Nd3Au3Bi4 (space group I-43d) by r2SCAN+rVV10 (remark: 4f levels left out) → calculated E_gap 0.58 eV
K3SbTe3 (210) surface (space group P213) by r2SCAN+rVV10 → γ_surf 0.31 J m-2
CsNi2In9 (space group P6/mmm) by r2SCAN+rVV10 → bulk elastic modulus 55 GPa
tau4-FeAl3Si2 (110) surface (space group Pbcn), without spin polarization by r2SCAN → γ_surf 1.32 J m-2
Sc4V2O9 (01-11) surface (space group P-3c1) by r2SCAN (remark: may be polar) → γ_surf 1.56 J m-2
ZrTiTe3 (space group P-31c) by r2SCAN+rVV10 → total magnetic moment per atom 0.00 μB per atom
V5Si4 (031) surface (space group Pnma) by r2SCAN → electron work function 4.50 eV
ordered Mg0.5Cd0.5Te (space group P-4m2) by r2SCAN → total magnetic moment per atom 0.00 μB per atom
AgGaTeSe (space group I212121) by derived from HSE06, and from the study of doping limits (r2SCAN+rVV10, against HSE06's band edges) → separation of the n-type and p-type Fermi-level pinning energies 0.93 eV
Ti8ON7 (space group Fm-3m) by r2SCAN → bulk elastic modulus 284 GPa
L12 niobium trialuminide by r2SCAN → modulus of elasticity in shear 77 GPa, elastic modulus 195 GPa
27R-silicon carbide (01-12) surface (space group R3m) by r2SCAN (remark: may be polar) → γ_surf 3.28 J m-2 [lab value: SiC (hexagonal, P63mc): mean surface energy 3 J/m²]